LaPbPd2 [#51] by r2SCAN+rVV10 => density 10.21 g cm⁻³, decomposition energy ΔE_d (compound minus competing phases) 13 meV per atom, E_coh 4.82 eV per atom, total DOS at the Fermi energy 0.52 per eV per atom
AuMgRh [#129] by r²SCAN => density 11.19 g cm⁻³, decomposition energy ΔE_d (compound minus competing phases) 98 meV per atom, E_coh 3.85 eV per atom, total DOS at the Fermi energy 0.36 per eV per atom
PtTl2 [#140] by PBE => density 14.28 g cm⁻³, decomposition energy ΔE_d (compound minus competing phases) 13 meV per atom, E_coh 3.24 eV per atom, total DOS at the Fermi energy 0.38 per eV per atom
Ag4Ca7Si4 [#215] by r²SCAN => density 3.76 g cm⁻³, decomposition energy ΔE_d (compound minus competing phases) 136 meV per atom, E_coh 3.32 eV per atom, total DOS at the Fermi energy 0.38 per eV per atom